First-principles data

According to r²SCAN+U, double perovskite LiLa2RuO6 has a density of 6.50 g/cm^3 and a formation energy with respect to competing phases of -51 meV/atom.
At the RPA, on RPBE's structures level, Sc2Pt4Al3(010) surface (Cmce) shows an E_ads^RPA(CO) of -0.99 eV.
According to the study of adsorption in HSE06+D4 (starting from r²SCAN's structures), CaAu4Cd2(110) surface (I4/mmm) has an OH adsorption energy (HSE06+D4) of -0.19 eV, an adsorption energy ΔE_O calculated with HSE06+D4 of 1.34 eV and an oxygen adsorption energy minus OH adsorption energy from HSE06 with the D4 dispersion correction of 1.52 eV.
At the DFT-r2SCAN level, the (001) surface of Ca3Mg7Pt4 (C2/m) shows a surface energy per unit area of 0.88 J/m^2.